DFT results

DFT (r2SCAN) run on hexagonal close-packed Ru, W_Ru (remark: the same calculation in PBEsol missed its lab check) finished: relaxation volume = 2.3 Å³, slope of the formation energy with tensile biaxial strain in the (001) plane = -60 meV/%, slope of the formation energy with tensile strain under uniaxial stress along [100] = -22 meV/%
HSE06 on r2SCAN geometries run on InGaZnO4 in the amorphous state, O atom (bonded to 2 In and 1 Zn; 2.94 Å from the defect) at an O vacancy (charge 0; the missing O was bonded to 1 In, 1 Ga and 2 Zn; nearest metals In at 1.7 Å, Ga at 1.7 Å, Zn at 2.4 Å, Zn at 2.8 Å and In at 3.6 Å) (remark: such values missed their lab check; a learned potential made the glass) finished: quadrupole coupling C_Q of ¹⁷O = 4.11 MHz
transition-state theory on rev-vdW-DF2//r2SCAN+rVV10 run on amorphous SiO2 with 4.1 × 10¹⁴ F atoms/cm², (cyclopentadienyl)tris(dimethylamido)hafnium adsorbed, 1.45 nm² cell, gas at 10 Pa (remark: not checked against measurements; one patch of a glass that a learned potential made; the slab has a lower form) finished: log10 of the equilibrium fractional coverage by the intact molecule, ignoring reactions (250 °C) = -13.1
a collision-limit estimate on ωB97M-V//PBE0-D3(BJ) run on gas-phase reaction TeH(OMe) → TeH + OMe (remark: not checked against measurements; spin-orbit coupling is treated only roughly) finished: log10 of an upper bound on the high-pressure rate constant in s⁻¹ (200 °C) = -4.1, log10 of an upper bound on the high-pressure rate constant in s⁻¹ (300 °C) = -0.4, log10 of an upper bound on the high-pressure rate constant in s⁻¹ (400 °C) = 2.1
harmonic transition-state theory on r2SCAN+rVV10//rev-vdW-DF2 run on CH2NCH2* → CH2N* + CH2* on Si-terminated tetragonal WSi2(112) (remark: the same calculation in rev-vdW-DF2 missed its lab check on barriers; the surface itself rearranges) finished: log10 of the forward rate constant in s⁻¹ (200 °C) = -7.3, log10 of the forward rate constant in s⁻¹ (300 °C) = -3.7, log10 of the forward rate constant in s⁻¹ (400 °C) = -1.2, log10 of the backward rate constant in s⁻¹ (300 °C, per site at unit coverages) = -5.2
HSE06-D3(BJ)//r2SCAN+rVV10 run on Cl-covered Ge(111), reaction AsH3(g) + Cl* → AsH2* + HCl(g) (exchange with a surface group; the two bonds swap partners) at a surface Ge atom, 1.25 nm² cell (remark: not checked against measurements) finished: adsorption energy before reaction (negative if bound) = -0.16 eV, reaction energy (from the separated reactants to the separated products) = -0.24 eV, reaction energy (from the separated reactants to the adsorbed products, before desorption) = -0.42 eV, desorption energy of the gaseous product = 0.18 eV
r2SCAN+rVV10 run on polar o-phase (Pca21) HfO2 (010) film with 6 layers of metal ions and vacuum on both sides, polar axis c, with 2 × (O added as a peroxide) on each face per 26 Å² cell (remark: not checked against measurements; rough) finished: energy of a triplet state above the singlet = 2.9 eV
B2GP-PLYP-D3(BJ)//ωB97X-D3(BJ) run on the gas-phase ion-pair formation e⁻ + Hf(NMe2) → Hf⁺ + NMe2⁻ + e⁻ (remark: not checked against measurements; an atom's spin-orbit lowering may be too small) finished: thermochemical threshold energy at 0 K = 10.07 eV
ωB97X-D3(BJ) run on gaseous C4H2, name: butadiyne finished: zero-point energy = 1.040 eV, lowest harmonic wavenumber = 235 cm-1, highest harmonic wavenumber = 3480 cm-1
r2SCAN+rVV10 run on BuSH adsorbed on Si(111), with one H on each top Si atom, coverage 0.87 per nm², intact finished: net Bader charge on the adsorbate = -0.01 e, vacuum level shift on adsorption = 0.07 eV
CCSD(T)//ωB97X-D3(BJ) run on the gas-phase dissociation BMe(OiPr) → BMe + OiPr (remark: not checked against measurements) finished: bond dissociation energy at 0 K = 4.69 eV
r2SCAN-D4//ωB97X-D3(BJ) run on gas-phase dissociation P(OEt)2 → P(OEt) + OEt (remark: not checked against measurements; a structure keeps a stray imaginary mode) finished: bond dissociation energy at 0 K = 3.36 eV
hybrid DFT (HSE06) run on an adatom of Cl on free-standing monolayer MoSi2N4 (remark: not checked against measurements) finished: formation energy when neutral (from Cl2 gas) = 0.19 eV
ωB97M-V//ωB97X-D3(BJ) run on the gas-phase dissociative electron attachment e⁻ + CoF2 → CoF⁻ + F (remark: not checked against measurements) finished: thermochemical threshold energy at 0 K = 3.84 eV
PBE0-D3(BJ)//ωB97X-D3(BJ) run on the gas-phase dissociative electron attachment e⁻ + Ge(NMe2)3 → Ge(NMe2)2⁻ + NMe2 (remark: not checked against measurements) finished: thermochemical threshold energy at 0 K = 0.94 eV
ωB97M-V/C-PCM//B3LYP-D4 run on the aqueous cleavage of the In-O bond of In(OH)2(H2O)-OIn(OH)2(H2O) (a cluster model of In2O3) by HCl, 3 further explicit waters, etchant at 1 mol/L, its parts already together, a path on which the metal first binds the new group (remark: this method missed its lab check; the change with temperature is unreliable; the metal has fewer neighbors than in many solids, so may react far more easily than its film; the metal may hold too few waters; ωB97M-V's barriers on metals are below measured ones; forms with a further bridge, which can be much lower, were left out) finished: log10 of the Eyring rate per bond in s⁻¹ (80 °C, 1 mol/L of preassociated etchant) = 7.1